Calculated properties

## monoclinic In₅Ga₃Te₂Se₆ (Cm), atomically thin sheet, 2-layer-thick film
N12 results
remark: doubtful
ionization potential: 5.2 eV

## rhombohedral In₅Al₃P₇As (R3m), neutral vacancy on the In sublattice (site 2 of 5), 64-atom host supercell
AM05 results
remark: doubtful
net spin moment of the cell: 1.051 μB

## monoclinic FeCoPd₄Ni₁₀ (C2/m)
PBEsol results
energy of mixing from CoPd2Ni5 and FePd2Ni5 in the Immm structure: -2.303 meV/atom
Poisson's ratio (Hill average): 0.367
longitudinal speed of sound in a polycrystal: 5.433 km/s
transverse speed of sound in a polycrystal: 2.492 km/s
elastic Debye temperature: 367.8 K

## monoclinic Ti₄TaRu₃Cu₂ (Cm), neutral vacancy on the Cu sublattice (14-fold site), supercell size: 30 atoms, reference: pure elements
PET-OMat-S (machine-learned potential) results
defect formation energy: 0.8 eV